According to HSE06, intermetallic Ti$_{2}$NbAl$_{9}$ [#164] (remark: doubtful: it includes the strain energy of another functional's geometry) has a mixing enthalpy with respect to Pm$\bar{3}$m TiAl$_{3}$ and Pm$\bar{3}$m NbAl$_{3}$ of -4.606 meV/atom.